Computed values

Compound	Space group	Case	Functional	Energy of substitution [eV]
Ga7CuBa2	#35	gallium-site aluminum (site 2 of 5), 1 in 21	PBEsol	0.33
Al5W	#182	tungsten-site barium, 1 in 8	MACE-MPA-0 (machine-learned potential)	4.38